{"compound": "CH₃O(ad) on an Ir(111) slab preloaded with 1.9 C5H4Et groups per nm²", "system": "cell cross-section 1.61 nm^2", "method": "r²SCAN+rVV10//rev-vdW-DF2", "remark": "the same calculation in rev-vdW-DF2 missed its lab check on clean surfaces", "formation energy relative to CH₄(g), H₂O(g) and H₂(g) [eV]": 1.11}
{"compound": "hydrogen interstitial near the interface between orthorhombic Hf₀.₅Zr₀.₅O₂(100) and amorphous SiO₂", "system": "6.4 Å into the amorphous SiO2 from interface 1, bonded to 1 O at charge +1, bonded to 1 Si at charge -1, Fermi level at the VBM of orthorhombic Hf0.5Zr0.5O2, against H2 molecules", "method": "HISS", "remark": "one site in one model; the H stays a proton, with its electrons on the stack's own atoms; not checked against measurements", "defect formation energy in charge state 0 [eV]": 2.39}
{"compound": "Al(C2H5)(acac) adsorbed on Al/Cu-terminated θ-CuAl2(101)", "system": "acac: acetylacetonate", "method": "RPBE//rev-vdW-DF2", "remark": "the same calculation in rev-vdW-DF2 missed its lab check", "formation energy referenced to solid Al and gas-phase CH₄, H₂O and H₂ [eV]": 6.30}
{"compound": "ZrHCpCl2 adsorbed on Al-terminated D023-ZrAl3(110)", "method": "rev-vdW-DF2", "remark": "this method missed its lab check", "formation energy referenced to solid Zr and gas-phase CH₄, HCl and H₂ [eV]": -0.38}
{"compound": "Al[CH₃CH(CH₂)CH₃]3Cl adsorbate on the Al-terminated NiAl(100) slab", "method": "rev-vdW-DF2", "remark": "this method missed its lab check", "formation energy referenced to solid Al and gas-phase CH₄, HCl and H₂ [eV]": 4.31}
{"compound": "C₂H₅* on Rh(111) bearing 2.5 pre-adsorbed N,N′-dimethylacetamidinate (Me-amd) ligands per nm²", "system": "1.57 nm² cell, Me-amd: N,N'-dimethylacetamidinate", "method": "RPBE//rev-vdW-DF2", "remark": "the same calculation in rev-vdW-DF2 missed its lab check on clean surfaces", "E_f (vs. CH₄(g), H₂(g)) [eV]": 2.16}
{"compound": "interstitial H near the interface of SiO2 on the polar faces of Al0.25Ga0.75N", "system": "1.5 Å into the amorphous SiO2 from interface 1, the metal face, (0001), of Al0.25Ga0.75N against SiO2, bonded to 1 N at charge +1, bonded to 1 Al at charge -1, Fermi level at the VBM of Al0.25Ga0.75N, against H2 molecules", "method": "r²SCAN", "remark": "one site in one model; its depth differs with its charge; not checked against measurements", "defect formation energy in charge state +1 [eV]": -1.25}
{"compound": "interstitial H near the interface of Al2O3 on cation-terminated In0.5Ga0.5As(001)", "system": "0.1 Å into the amorphous Al2O3 from interface 1, the upper cation-terminated (001) face of In0.5Ga0.5As against Al2O3, bonded to 1 O at charge +1, bonded to 1 O at charge -1, Fermi level at the VBM of In0.5Ga0.5As, against H2 molecules", "method": "HISS", "remark": "one site in one model; the H stays a proton, with its electrons on the stack's own atoms; not checked against measurements", "defect formation energy in charge state 0 [eV]": 0.58, "defect formation energy in charge state -1 [eV]": 1.61}
{"compound": "O_i near the interfaces of HfO₂ with a SiO₂ interlayer on Si(110)", "system": "3.3 Å into the Si from interface 1, the upper (110) face of Si against SiO2, bonded to 2 Si at charge 0, Fermi level at the VBM of Si, against O2 molecules", "method": "HSE06", "remark": "one site in one model; not checked against measurements", "defect formation energy in charge state 0 [eV]": -2.82}
{"compound": "SiH₃SiH₂ on NiSi(111) (Ni/Si termination) precovered by 1,4-diisopropyl-1,4-diazabutadiene at 0.6 per nm²", "system": "1.54 nm² cell, iPr-dad: 1,4-diisopropyl-1,4-diazabutadiene", "method": "r²SCAN+rVV10//rev-vdW-DF2", "remark": "the same calculation in rev-vdW-DF2 missed its lab check on clean surfaces", "E_f (vs. SiH₄(g), H₂(g)) [eV]": -1.12}
{"compound": "Ru(CO)/Al-terminated RuAl(100) with an O precoverage of 16.7 nm⁻²", "system": "cell cross-section 1.07 nm^2", "method": "optB88-vdW//rev-vdW-DF2", "remark": "the same calculation in rev-vdW-DF2 missed its lab check on clean surfaces; the surface itself rearranges; the layer rearranges into a lower form than its reference; the layer has a lower arrangement that the search missed", "formation energy referenced to solid Ru and gas-phase CH₄, H₂O and H₂ [eV]": 2.95}
{"compound": "interstitial chlorine in amorphous indium gallium zinc oxide (In:Ga:Zn = 1:4:1)", "system": "at a site where it rests at charge -1 as a chloride ion, with Cl bonded to Zn at 2.50 Å, In at 2.60 Å, Zn at 2.66 Å, Fermi level at the conduction band minimum, against ½Cl2", "method": "HISS", "remark": "a learned potential made the glass; not checked against measurements; one site in one model", "formation energy in charge state -1 [eV]": -1.66}
{"compound": "F interstitial in an amorphous In-Zn mixed oxide (In:Zn = 2:1 by moles of metal)", "system": "site where it relaxes to a fluoride ion in the -1 charge state, d(F–Zn) = 2.07 Å, d(F–In) = 2.18, 2.47 Å, E_F = E_C, μ_F = ½E(F₂)", "method": "HSE06", "remark": "a learned potential made the glass; not checked against measurements; one site in one model", "formation energy in charge state -1 [eV]": -2.89}
{"compound": "Al(CH3)3Cl adsorbed on Al-terminated Ni2Al3(10-11)", "method": "optB88-vdW//rev-vdW-DF2", "remark": "the same calculation in rev-vdW-DF2 missed its lab check; some starts fell apart, so it may be short-lived", "formation energy referenced to solid Al and gas-phase CH₄, HCl and H₂ [eV]": -1.24}
{"compound": "SiHI₂ on Si-terminated tetragonal MoSi₂(112) with 4.0 N(CH₃)₂ nm⁻² preadsorbed", "system": "cell cross-section 1.24 nm^2", "method": "rev-vdW-DF2", "remark": "this method missed its lab check on clean surfaces; the surface itself rearranges", "formation energy relative to HI(g), SiH₄(g) and H₂(g) [eV]": -1.46}
{"compound": "O interstitial in an amorphous In-Ga mixed oxide (In:Ga = 2:1 by moles of metal)", "system": "at a site where it rests at charge 0 as a peroxide ion, with O bonded to In at 2.18 Å, In at 2.23 Å, In at 2.26 Å, and O bonded to In at 2.17 Å, In at 2.43 Å, In at 2.56 Å, Fermi level at the conduction band minimum, against ½O2", "method": "r²SCAN", "remark": "a learned potential made the glass; not checked against measurements, and a related check on crystals missed; one site in one model", "formation energy in charge state -2 [eV]": -0.68}
{"compound": "MoBr on the (110) surface of molybdenum precovered with 6.2 bromine atoms per nm²", "system": "cell cross-section 1.12 nm^2", "method": "RPBE//rev-vdW-DF2", "remark": "the same calculation in rev-vdW-DF2 missed its lab check on clean surfaces; an adsorbed state may be short-lived", "formation energy (reference species: Mo(s), HBr(g), H₂(g)) [eV]": 0.27, "ΔΔE_ads vs. clean surface (positive = weaker binding) [eV]": 0.91}
{"compound": "COOH/Ru(0001) precovered with dmbd at a density of 1.3 nm⁻²", "system": "1.59 nm² cell, dmbd: 2,3-dimethylbutadiene", "method": "optB88-vdW//rev-vdW-DF2", "remark": "the same calculation in rev-vdW-DF2 missed its lab check on clean surfaces", "formation energy relative to H₂O(g), CH₄(g) and H₂(g) [eV]": 0.74}
{"compound": "Si-site Ge near the boundary between SiO₂ and polar-face 4H-SiC", "system": "1.4 Å into the 4H-SiC from interface 2, the C face, (000-1), of 4H-SiC against SiO2, at a site bonded to 4 C, Fermi level at the VBM of 4H-SiC, against Ge and Si", "method": "HSE06", "remark": "one site in one model; not checked against measurements", "defect formation energy in charge state 0 [eV]": 1.34}
{"compound": "near-interfacial O vacancy in the Al₂O₃/GaAs(001) heterostructure (Ga-terminated substrate)", "system": "4.7 Å into the amorphous Al2O3 from interface 2, the lower cation-terminated (001) face of GaAs against Al2O3, at a site bonded to 4 Al, Fermi level at the VBM of GaAs, against O2 molecules", "method": "r²SCAN", "remark": "one site in one model; not checked against measurements", "defect formation energy in charge state +1 [eV]": 6.18, "defect formation energy in charge state 0 [eV]": 6.93}
{"compound": "Ti on Si's site near the interface of pseudomorphic Si0.75Ge0.25 on Si(001)", "system": "2.1 Å into the Si0.75Ge0.25 from interface 1, at a site bonded to 4 Si, Fermi level at the VBM of Si0.75Ge0.25, against hcp Ti and Si", "method": "r²SCAN", "remark": "one site in one model; not checked against measurements", "defect formation energy in charge state 0 [eV]": 2.07, "defect formation energy in charge state -1 [eV]": 2.55}
{"compound": "O interstitial in an amorphous In-Zn mixed oxide (In:Zn = 5:1 by moles of metal)", "system": "at a site where it rests at charge 0 as a peroxide ion, with O bonded to In at 2.31 Å, In at 2.36 Å, In at 2.42 Å, and O bonded to Zn at 2.06 Å, In at 2.20 Å, In at 2.39 Å, Fermi level at the conduction band minimum, against ½O2", "method": "HSE06 (relaxed in HSE06)", "remark": "a learned potential made the glass; not checked against measurements, and a related check on crystals missed; one site in one model; a lower form of another sort isn't counted", "formation energy in charge state -1 [eV]": 0.64}
{"compound": "F_O defect in a-In-Ga-Zn-O with a cation ratio of In:Ga:Zn = 1:1:2", "system": "oxygen position formerly bound to zinc at 1.93, 2.01 and 2.11 Å and indium at 2.08 Å, Fermi level at the bottom of the conduction band, relative to half a molecule each of F₂ and O₂", "method": "DD-PBE0", "remark": "a learned potential made the glass; not checked against measurements; one site in one model; includes a lasting rearrangement of the glass", "formation energy in charge state +1 [eV]": -0.56}
{"compound": "interstitial oxygen in amorphous indium gallium zinc oxide (In:Ga:Zn = 1:2:1)", "system": "at a site where it rests at charge 0 as a peroxide ion, with O bonded to Ga at 1.87 Å, Zn at 2.22 Å, and O bonded to Zn at 1.96 Å, In at 2.15 Å, Fermi level at the conduction band minimum, against ½O2", "method": "r²SCAN", "remark": "a learned potential made the glass; not checked against measurements, and a related check on crystals missed; a single hole may be bound too weakly; one site in one model; includes a lasting rearrangement of the glass", "formation energy in charge state -1 [eV]": 0.32}